Computed values

free-standing Hf0.5Zr0.5O2 slab (parent phase: non-polar orthorhombic Pbcn, orientation: (111), cation layers: 4), indexing cell: 4.9 × 5.7 × 5.2 Å, cation order: alternating Hf/Zr planes, adsorbates: none | one-shot HSE06 on r2SCAN+rVV10 orbitals and geometries (remark: not checked against measurements) | ΔE_bulk of the parent phase relative to the m-phase (P21/c) 82.2 meV per cation
slab model of the antipolar orthorhombic Pbca HfO2 (011) surface (free-standing, 3 cation layers), indices based on a 10.0 × 5.2 × 5.0 Å unit cell, bare surfaces | PBEsol on r2SCAN+rVV10 geometries (remark: not checked against measurements) | ΔE_bulk of the parent phase relative to the m-phase (P21/c) 42.3 meV per cation
vacuum-separated ZrO2 (111) slab containing 5 cation planes and constructed from the non-centrosymmetric orthorhombic structure (space group Pca2_1), polar axis [001], F-substituted surfaces, 4 O per 46 Å² on each face exchanged for 2 F apiece | one-shot HSE06 on r2SCAN+rVV10 orbitals and geometries (remark: not checked against measurements) | ΔE_bulk of the parent phase relative to the m-phase (P21/c) 62.4 meV per cation | ΔIP vs. bare film (bulk VBM reference, mean of both surfaces) 1.43 eV